First-principles data

low-density amorphous structure of InGaZnO4 at 4.75 grams per cubic centimetre, nearest metal to an H on metal at an O vacancy holding two H (charge 0) by LAK ΔSCF on r²SCAN geometries (remark: not checked against measurements; a learned potential made the glass) => average Ga 2p chemical shift at 6 gallium sites from the mean gallium binding energy in the defect-free film -0.02 eV, minimum Ga 2p core-level binding-energy shift over 6 Ga sites (relative to the Ga mean in the defect-free film) -0.22 eV, maximum ΔE_B(Ga 2p) over 6 Ga-occupied sites, referenced to the mean for Ga in the defect-free film 0.29 eV, 1-standard-deviation spread of the Ga 2p XPS chemical shift over the 6 sites at which that atom is gallium 0.20 eV, average In 3d chemical shift at 5 indium sites from the mean indium binding energy in the defect-free film 0.11 eV, minimum In 3d core-level binding-energy shift over 5 In sites (relative to the In mean in the defect-free film) -0.12 eV